1. double perovskite Ba<sub>2</sub>MnMoO<sub>6</sub>, (100) surface plane, O termination above 2 Ba and, on the other side, MnMoO<sub>4</sub> termination above O: r2SCAN+U mean surface energy 1.09 J/m², filled surface states above valence top 0.64 eV, mean tensile surface stress averaged over directions 1.7 N/m
2. Ge3 Se1 Te2 (No. 156), (10-10) surface plane, half a plane of GeSe termination above GeTe: r2SCAN+rVV10 mean surface energy 0.50 J/m², mean tensile surface stress averaged over directions 0.3 N/m
3. C4 Nb1 Zr4 (No. 87), (110) surface plane, Nb termination above ZrC and, on the other side, ZrC termination above C: DFT-r2SCAN mean surface energy 2.55 J/m², mean tensile surface stress averaged over directions 0.9 N/m
4. Ta4Zn3 (P6/mmm), (10-10) surface, ending in Ta over 2 Zn and, on the other side, ending in Ta2Zn over Ta: DFT-r2SCAN mean surface energy 2.59 J/m², mean tensile surface stress averaged over directions 1.6 N/m
5. Ca4 Sc1 Zn5 (No. 123), (001) surface plane, Zn termination above Ca, Zn, Ca and Zn and, on the other side, Ca termination above Zn: DFT-r2SCAN mean surface energy 1.01 J/m², mean tensile surface stress averaged over directions 0.6 N/m
6. Ba2NiO4 (I4/mmm), (101) surface, ending in NiO over O and, on the other side, ending in O over Ba: DFT-r2SCAN mean surface energy 0.93 J/m², mean tensile surface stress averaged over directions -1.0 N/m
7. Y3Cu4Si4 (Immm), (001) surface, ending in half a plane of Y over 2 Cu and, on the other side, ending in half a plane of Y over YSi2: DFT-r2SCAN mean surface energy 1.62 J/m², mean tensile surface stress averaged over directions 1.0 N/m
8. Y6 Zn23 (No. 225), (100) surface plane, Y<sub>4</sub>Zn<sub>3</sub> termination above 4 Zn and, on the other side, 4 Zn termination above 4 Zn and Y: DFT-r2SCAN mean surface energy 1.29 J/m², mean tensile surface stress averaged over directions 1.5 N/m
9. Ba3 Sb4 (No. 43), (101) surface plane, Sb termination above Sb and Ba and, on the other side, Sb termination above Sb and 2 Ba: r2SCAN+rVV10 mean surface energy 0.58 J/m², mean tensile surface stress averaged over directions 0.3 N/m
10. Zn3TeS2 (Cc), (33-1) surface, ending in Zn over Zn2TeS2 and, on the other side, ending in Zn2TeS2 over Zn: DFT-r2SCAN mean surface energy 0.42 J/m², mean tensile surface stress averaged over directions 0.3 N/m
11. Bi10 Ca11 (No. 139), (101) surface plane, half a plane of Ca termination above Ca and, on the other side, half a plane of Ca termination above 2 Bi: r2SCAN+rVV10 mean surface energy 0.70 J/m², mean tensile surface stress averaged over directions 0.8 N/m
12. Sr3NF3 (Pm-3m), (100) surface, ending in SrF2 over Sr2NF and, on the other side, ending in Sr2NF over SrF2: DFT-r2SCAN mean surface energy 0.45 J/m², empty surface states below conduction bottom 0.57 eV, mean tensile surface stress averaged over directions 1.1 N/m
13. molybdenum tetraphosphide (No. 15), (110) surface plane, 2 P termination above P and, on the other side, P termination above P and MoP: DFT-r2SCAN mean surface energy 1.35 J/m², mean tensile surface stress averaged over directions 1.5 N/m
14. Cr3Co (Pm-3n), (100) surface, ending in Cr over Cr2Co and, on the other side, ending in Cr2Co over Cr: DFT-r2SCAN mean surface energy 2.60 J/m², mean tensile surface stress averaged over directions -1.3 N/m
15. YAB (YAB), (11-23) surface plane, O termination above half a plane of O, Y (out of YO), half a plane of B, half a plane of O, half a plane of O, AlBO (out of Al<sub>2</sub>BO), O (out of 3 O) and O and, on the other side, 2 O (out of 3 O) termination above B, Al (out of Al<sub>2</sub>BO), half a plane of O, half a plane of O, Al, half a plane of B, O (out of YO), half a plane of O and 3 O: DFT-r2SCAN mean surface energy 1.22 J/m², filled surface states above valence top 0.95 eV, empty surface states below conduction bottom 0.62 eV, mean tensile surface stress averaged over directions 1.5 N/m
16. Ni1 P1 W1 (No. 189), (0001) surface plane, W<sub>3</sub>P termination above Ni<sub>3</sub>P<sub>2</sub> and, on the other side, Ni<sub>3</sub>P<sub>2</sub> termination above W<sub>3</sub>P: DFT-r2SCAN mean surface energy 2.13 J/m², mean tensile surface stress averaged over directions 3.1 N/m
17. F6 O6 Sb4 Zn3 (No. 217), (310) surface plane, F (out of O<sub>2</sub>F<sub>2</sub>) termination above O (out of O<sub>2</sub>F<sub>2</sub>), Sb, Zn<sub>2</sub>F<sub>2</sub>, Sb, OF<sub>2</sub> (out of O<sub>2</sub>F<sub>2</sub>) and ZnO<sub>2</sub> and, on the other side, O (out of O<sub>2</sub>F<sub>2</sub>) termination above Sb, Sb, OF<sub>2</sub> (out of O<sub>2</sub>F<sub>2</sub>), ZnO<sub>2</sub>, O<sub>2</sub>F (out of O<sub>2</sub>F<sub>2</sub>) and Sb: DFT-r2SCAN mean surface energy 0.51 J/m², filled surface states above valence top 0.45 eV, mean tensile surface stress averaged over directions 0.7 N/m
18. Ga1 Sc1 Y1 Zn1 (No. 216), (111) surface plane, half a plane of Zn termination above Y and, on the other side, half a plane of Zn termination above Sc: DFT-r2SCAN mean surface energy 1.34 J/m², mean tensile surface stress averaged over directions 1.5 N/m
19. DyCu2Ge2 (I4/mmm), (101) surface, ending in Cu over Ge and, on the other side, ending in Dy over Cu: DFT-r2SCAN mean surface energy 1.51 J/m², mean tensile surface stress averaged over directions 0.8 N/m
20. Sb8 Te3 (No. 166), (0001) surface plane, Te termination above Sb and, on the other side, Sb termination above Sb, Sb, Sb and Sb: r2SCAN+rVV10 mean surface energy 0.21 J/m², mean tensile surface stress averaged over directions 0.7 N/m
21. Fe1 Ga2 Hf6 (No. 189), (0001) surface plane, Hf<sub>3</sub>Ga<sub>2</sub> termination above Hf<sub>3</sub>Fe and, on the other side, Hf<sub>3</sub>Fe termination above Hf<sub>3</sub>Ga<sub>2</sub>: DFT-r2SCAN mean surface energy 1.94 J/m², mean tensile surface stress averaged over directions 1.9 N/m
22. AlB2-type titanium diboride, (0001) surface plane, Ti termination above 2 B and, on the other side, 2 B termination above Ti: DFT-r2SCAN mean surface energy 4.42 J/m², mean tensile surface stress averaged over directions 0.9 N/m
23. quadruple perovskite SrCu<sub>3</sub>Fe<sub>4</sub>O<sub>12</sub> (No. 204), (211) surface plane, O termination above O and, on the other side, O termination above O and SrCuFe<sub>2</sub>: DFT-r2SCAN mean surface energy 1.22 J/m², mean tensile surface stress averaged over directions 0.3 N/m
24. Al12 Fe1 Mn1 (No. 38), (100) surface plane, 2 Al termination above Al and MnAl<sub>2</sub> and, on the other side, Al termination above FeAl<sub>2</sub>: DFT-r2SCAN mean surface energy 1.46 J/m², mean tensile surface stress averaged over directions 1.7 N/m